First-principles data

Formula  Space group  Case  Method  Remark  Computed electronic gap between occupied and empty levels [eV]
Cd6SSe3Te2  P3m1  Ga substituting for Cd (site 6 of 6), 5.56% Ga  DFT (LDA)  -  0.000
Ge$_2$Si  P3m1  neutral missing germanium atom (v$_{Ge}$) (site 7 of 8), 48-atom supercell  DFT (LDA)  -  0.000
vacancy-ordered double perovskite cesium hexachlorostannate(IV)  Fm$\bar{3}$m  substitutional barium impurity at the cesium site (Ba$_{Cs}$), x_Ba = 25%  DFT (LDA)  -  0.000
ordered Sn$_{0.2}$Ge$_{0.8}$S$_{0.2}$Te$_{0.8}$  Cm  neutral missing tellurium atom (v$_{Te}$) (site 1 of 4), 30-atom supercell  PBE0  -  0.667
In$_3$P$_2$Sb  P3m1  substitutional germanium impurity at the antimony site (Ge$_{Sb}$), substitution level 1/4  r2SCANh  -  0.000
Sn$_3$SSe$_5$  -  substitutional bismuth impurity at the selenium site (Bi$_{Se}$) (site 3 of 5) in a sheet, substitution level 1/15  WC  -  0.000
spinel tricobalt tetraoxide  -  neutral missing oxygen atom (v$_{O}$), 28-atom supercell  DFT-PBEsol  not the ground state  0.000
ordered Ge$_{0.75}$Si$_{0.25}$  P3m1  neutral missing germanium atom (v$_{Ge}$) (site 2 of 9), 48-atom supercell  DFT-PBE  -  0.000
ordered InP$_{0.5}$As$_{0.5}$  Pm  -  DFT-PBEsol  -  0.047
GaAl2P2As  P3m1  neutral As-on-Ga antisite, 24-atom cell  DFT-PBEsol  -  0.000
Cd2SeTe  Cm  -  DFT (LDA)  doubtful: the result may owe much to the strain of another method's geometry  0.113
CrSi2  P6422  neutral Cr vacancy, 27-atom cell  DFT (LDA)  -  0.000
ordered WS$_{0.5}$Se$_{1.5}$  P3m1  neutral missing tungsten atom (v$_{W}$) (next to 6 Se), 24-atom supercell  PBE+D3(BJ)  doubtful: the moment doesn't fit the electron count, so bands are partly filled on this k-mesh  0.000
ordered Cd$_{0.5}$Hg$_{0.5}$S$_{0.5}$Se$_{0.5}$  R3m  -  DFT (LDA)  -  0.000
Ga4Se3S  P3m1  neutral S vacancy, 32-atom cell  HSE06@PBE  -  0.705
Sn$_3$STe$_2$  P$\bar{3}$m1  neutral tellurium antisite on the sulfur site (Te$_{S}$), 24-atom supercell  DFT-PBE  -  0.016
SnSSe  P3m1  substitutional arsenic impurity at the sulfur site (As$_{S}$) (site 2 of 2), substitution level 1/8  hybrid DFT (HSE06)  doubtful: the step to a band edge, which was taken from another method's bands, may not hold here  0.090
MnSe (manganese monoselenide)  P$\bar{3}$m1  -  DFT-PBEsol  -  0.000
ordered Hg$_{0.5}$Cd$_{0.5}$Se$_{0.5}$Te$_{0.5}$  Pmm2  -  PBEsol+D3(BJ)  -  0.000
orthorhombic perovskite barium titanium oxide  -  substitutional nickel impurity at the titanium site (Ni$_{Ti}$), 25% Ni doping, +1% biaxial strain in the (001) plane  hybrid DFT (HSE06)  -  1.408
Cd$_2$AsI  R3m  neutral arsenic antisite on the iodine site (As$_{I}$), 28-atom supercell  DFT-PBE  -  0.000
Bi$_2$Pt$_2$ScY  P$\bar{4}$m2  -  DFT-PBE  -  0.000
PbGeSi14  P-42m  neutral Si vacancy (site 3 of 5), 32-atom cell  GFN1-xTB (tight binding)  -  0.000
2H-molybdenum(IV) selenide  -  neutral missing selenium atom (v$_{Se}$), 24-atom supercell  vdW-DF  -  0.153